Calculated properties

Y3MoO6 (yttrium molybdenum oxide) (R-3, No. 148) | r2SCAN | largest local moment: 1.74 Bohr magnetons | saturation magnetisation μ_0M_s: 0.00 T | magnetic energy difference ΔE = E_other − EFM (lowest-energy other order): -4 meV per magnetic atom
half-Heusler YbNiBi | r²SCAN+rVV10 | largest local moment: 0.37 Bohr magnetons | saturation magnetisation μ_0M_s: 0.00 T | absolute value of the spin polarization at EF: 0.00 % | magnetic energy difference ΔE = E_other − EFM (lowest-energy other order): -6 meV per magnetic atom
Lu17Al6CrO36 (P1) | r2SCAN (remark: the magnetic order is undecided) | largest local moment: 2.47 Bohr magnetons | saturation magnetisation μ_0M_s: 0.05 T | magnetic energy difference ΔE = E_other − EFM (lowest-energy other order): 0.0 meV per magnetic atom
Mn2Fe3Al4 (P-3m1) | r2SCAN | largest local moment: 3.30 Bohr magnetons | saturation magnetisation μ_0M_s: 1.34 T | absolute value of the spin polarization at EF: 30 % | magnetic energy difference ΔE = E_other − EFM (lowest-energy other order): 72 meV per magnetic atom